Co7Zr4Ge3Si3 [R3m], neutral Zr vacancy (V_Zr) (13-fold site), supercell size: 34 atoms
functional: DFT (PBEsol)
remark: doubtful: the average over energy may be far from the value at the Fermi level itself, and can even change the other way
DOS within ~0.4 eV of EF: 0.536 states/eV per atom

AlHf4P [I422], Zr at the Hf position (Zr_Hf), substituted fraction x = 1/16
functional: HSE06 hybrid DFT
DOS within ~0.4 eV of EF: 0.315 states/eV per atom

Pt2SnNbS8 [C2/m], neutral Pt-on-S antisite (Pt_S) (site 2 of 4), supercell size: 24 atoms
functional: rVV10
remark: doubtful: the average over energy may be far from the value at the Fermi level itself, and can even change the other way
DOS within ~0.4 eV of EF: 0.231 states/eV per atom

WNbSiC3 [P3m1]
functional: r2SCAN meta-GGA
DOS within ~0.4 eV of EF: 0.385 states/eV per atom

Sc5SiS4 [I4/m], Al at the Si position (Al_Si), substituted fraction x = 1/4
functional: r²SCAN+rVV10
DOS within ~0.4 eV of EF: 0.397 states/eV per atom

GaMnGe [P4/nmm], Re at the Mn position (Re_Mn), substituted fraction x = 1/8
functional: AM05
DOS within ~0.4 eV of EF: 0.571 states/eV per atom
spin polarization around the Fermi energy: -16.27 %
net spin magnetisation per cell: 16.2 μB
maximum local spin moment: 2.371 μB

Ti3B2 [P4/mbm]
functional: HSE06 hybrid DFT
DOS within ~0.4 eV of EF: 0.741 states/eV per atom

hexagonal Ti5Si3, Sb at the Si position (Sb_Si), substituted fraction x = 1/18
functional: r2SCAN meta-GGA
DOS within ~0.4 eV of EF: 0.659 states/eV per atom

La8Si5As [I-4], neutral Si vacancy (site 1 of 2), 28-atom cell
functional: HSE06 hybrid DFT
DOS within ~0.4 eV of EF: 0.681 states/eV per atom

Zn3Ni2Ge [Fd-3m], Pt at the Ni position (Pt_Ni), substituted fraction x = 1/8
functional: HSE06 hybrid DFT
DOS within ~0.4 eV of EF: 0.258 states/eV per atom

Ni3Pt5Fe2 [P4/mmm], Ir at the Pt position (Ir_Pt) (site 2 of 3), 20% Ir substitution
functional: DFT-LDA
DOS within ~0.4 eV of EF: 1.323 states/eV per atom
spin polarization around the Fermi energy: -2.25 %
net spin magnetisation per cell: 5.871 μB
maximum local spin moment: 2.540 μB

In2Hg2Sr [I4/mmm], Cd at the In position (Cd_In), substituted fraction x = 1/10
functional: SOGGA11
DOS within ~0.4 eV of EF: 0.392 states/eV per atom

MgMnPd6 [I4mm]
functional: MS0
DOS within ~0.4 eV of EF: 0.695 states/eV per atom
spin polarization around the Fermi energy: -12.42 %
maximum local spin moment: 4.177 μB

PdPtGe [P31m], Al substituting for Ge (next to 6 Pd and 3 Pt), 1 in 9
functional: DFT (PBEsol)
DOS within ~0.4 eV of EF: 0.266 states/eV per atom

Y4O [Pm-3m]
functional: SG4
DOS within ~0.4 eV of EF: 1.201 states/eV per atom

La3Pt8Zn [Cm], neutral La vacancy (next to 1 La, 12 Pt and 3 Zn), 36-atom cell
functional: r2SCAN meta-GGA
DOS within ~0.4 eV of EF: 0.477 states/eV per atom

Ga2Zn2CaBa [P-3m1], Cd at the Ga position (Cd_Ga), substituted fraction x = 1/8
functional: vdW-DF-cx
DOS within ~0.4 eV of EF: 0.556 states/eV per atom

Cu3Ag [P4/mmm]
functional: optB86b-vdW
DOS within ~0.4 eV of EF: 0.288 states/eV per atom

Mn3CrMo2 [R-3m], neutral Mn-on-Mo antisite (Mn_Mo), supercell size: 24 atoms
functional: r2SCAN meta-GGA
remark: doubtful
DOS within ~0.4 eV of EF: 0.947 states/eV per atom
spin polarization around the Fermi energy: -2.40 %
net spin magnetisation per cell: 19.96 μB
maximum local spin moment: 3.559 μB

GaNb2Ti2C3 [P63/mmc], Mn at the Ti position (Mn_Ti), 25% Mn substitution
functional: HSE06 hybrid DFT
DOS within ~0.4 eV of EF: 0.283 states/eV per atom
spin polarization around the Fermi energy: -4.17 %
net spin magnetisation per cell: 4.201 μB
maximum local spin moment: 3.814 μB

Hf4TiCrC4 [C2/m]
functional: mBEEF
DOS within ~0.4 eV of EF: 0.555 states/eV per atom

D019 Al3Ti, neutral He at an interstitial site (He_i), supercell size: 48 atoms
functional: HSE06 hybrid DFT
DOS within ~0.4 eV of EF: 0.366 states/eV per atom

CsCl-type AlNi, Be at the Ni position (Be_Ni), substituted fraction x = 1/16
functional: r2SCAN meta-GGA
DOS within ~0.4 eV of EF: 0.389 states/eV per atom

Mo2Rh3Co3 [P-6m2], neutral Co-on-Mo antisite (site 2 of 2), 24-atom cell
functional: r2SCAN meta-GGA
DOS within ~0.4 eV of EF: 0.713 states/eV per atom
spin polarization around the Fermi energy: -20.24 %
net spin magnetisation per cell: 13.94 μB
maximum local spin moment: 2.142 μB